compound	space group	case	theory	result	lab value
LiMnAs	No. 129	-	HSE06	calculated electronic band gap 0.0 eV	-
Ruddlesden–Popper Sr3V2O7	I4/mmm	-	spin-polarised G₀W₀@HSE06	E(lowest unoccupied d) − E_CBM (G₀W₀/HSE06) 0.00 eV	-
MnIn2GaO6	No. 187	transition: Néel	HSE06 fit to orders	Curie–Weiss temperature Θ_CW from a spin-model fit to HSE06 energies of magnetic orders -556 K	-
GeS2	No. 137	no spin	r2SCAN+rVV10	calculated density 3.42 g cm⁻³; cohesive energy E_c 3.78 eV/atom	GeS2 (phase not stated): density = 2.94 g/cm³ (287 K), cohesive energy = 3.63 eV per atom (heats of formation)
Y2Ni2S5	No. 36	-	r2SCAN	site magnetic moment (max.) 1.33 μ_B; spontaneous magnetization 0.00 T	-
AuCAs	Pm	-	r2SCAN+rVV10	energy above the convex hull of competing phases 45 meV atom⁻¹; total density of states (TDOS) at E_F 0.16 per eV per atom	-
AuSe3	No. 2	-	optB86b-vdW	total magnetic moment per atom 0.0 μ_B/atom	-
ZnHfRuO6	No. 19	-	r2SCAN+rVV10	total magnetic moment per atom 0.2 μ_B/atom	-